Calculated properties

Q: What does the study of doping limits (r2SCAN, against HSE06's band edges) give for Ge$_{2}$Na$_{4}$Te$_{5}$ (No. 2)?
A: The depth of the n-type pinning level below the bottom of the conduction band is 0.034 eV.

Q: What does r2SCAN give for the (100) PrPdHg₅ surface (P4/mmm, #123)?
A: The E$_{surf}$ is 0.64 J m-2.

Task: estimate the r2SCAN result for AlMgSc (No. 194).
Answer: net magnetic moment μ 0.00 μB per atom

Q: What does r2SCAN+rVV10 give for AlBe$_{4}$Ir (No. 216)?
A: The ΔE$_{f}$ is -0.62 eV atom⁻¹.

Task: estimate the r2SCAN+rVV10 result for B$_{2}$MgO$_{8}$Sn$_{2}$ (No. 2).
Answer: volume per atom 10.6 Å3/atom

Task: estimate the r2SCAN+rVV10 result for AlIn$_{2}$Ti$_{5}$ (No. 140).
Answer: weighted surface energy γ̄ (Wulff shape) 1.954 J m-2, flatness of the Wulff construction 1.08, Wulff shape elongation 1, Wulff crystal sphericity 0.97 and nanoparticle formation energy (size 5 nm) -0.004 eV atom⁻¹

Task: estimate the r2SCAN result for Co$_{2}$NZr$_{6}$ (No. 14).
Answer: ΔE$_{f}$ -0.57 eV atom⁻¹

Task: estimate the r2SCAN+rVV10 result for AsGe$_{3}$KP$_{2}$ (No. 26).
Answer: crystal density 3.66 g cm⁻³, signed distance to the hull of all other phases (positive above) 14 meV per atom and E$_{coh}$ 3.57 eV atom⁻¹

Q: What does r2SCAN+U give for Cu$_{4}$F$_{12}$Sr (No. 12)?
A: The crystal density is 4.24 g cm⁻³ and the signed distance to the hull of all other phases (positive above) is 22 meV per atom.

Q: What does r2SCAN give for N$_{4}$Nb$_{2}$Tb (No. 63) (remark: 4f moments left out)?
A: The net magnetic moment μ is 0.00 μB per atom.

Q: What does r2SCANh give for Al$_{16}$As$_{31}$Ga$_{16}$Sb (No. 42)?
A: The volume per atom is 22.9 Å3/atom.

Task: estimate the r2SCAN+rVV10 result for GeIn$_{4}$Te$_{4}$ (No. 82).
Answer: crystal density 5.63 g cm⁻³, signed distance to the hull of all other phases (positive above) 20 meV per atom and E$_{coh}$ 3.11 eV atom⁻¹